Simulation summary

Compound, Space group, System, Theory, Remark, Result
"freestanding Hf₀.₅Zr₀.₅O₂ membrane with (-111) faces and 6 cation layers, derived from the monoclinic P21/c polymorph", -, "Hf and Zr in alternate planes, 2×1 cell, bare, doped with 1 Si for Hf per 88 Å² cell, dopants in the outermost cation layer", r²SCAN+rVV10, not checked against measurements; the k-mesh can miss a band edge, ionization energy of the surface near the dopants 7.26 eV; E_vac − E_VBM at the far surface 6.83 eV; E_EA at the dopant-side face 3.29 eV; E_EA at the face opposite the dopant side 2.87 eV; calculated energy band gap (counting any surface states) 3.96 eV
HZO, Pc, "C at the O position adjacent to Si at the Hf position (C_{O}–Si_{Hf}), polar orthorhombic phase, Hf and Zr in alternate (001) planes, charge +1, spin 1/2, on the O site with 2 Hf and 1 Zr at a mean 2.11 Å, about C1 symmetry, nucleus: Zr with 7 O at 2.09 to 2.26 Å, 3.12 Å from the atom with the most spin", PBEsol on HSE06 geometries, -, ⁹¹Zr quadrupole coupling constant C_Q -38.9 MHz; net spin within the atom's Voronoi cell 0.013 electrons
amorphous Ga₂O₃, -, "Ga atom (bonded to 5 O at 1.86 to 2.01 Å), no defects, quench #5", LAK on r²SCAN geometries, such values missed their lab check; a learned potential made the glass, ⁷¹Ga QCC (C_Q) 17.6 MHz
polar orthorhombic (Pca21) ZrO2 with Sr on 6.25% of the cation sites and W on 6.25% of the cation sites, -, "stress-free, one quasi-random Zr28Sr2W2O64 cell, uniform polarization reversal with the polar and spacer layers swapping roles", DFT (LDA), not checked against measurements, "polarization switching barrier 22.6 meV per formula unit; energy offset of the reversed-polarization state from the starting state, without dopant migration -5.3 meV per formula unit; spontaneous polarisation along c, taken as half the switched charge 55.2 μC/cm2"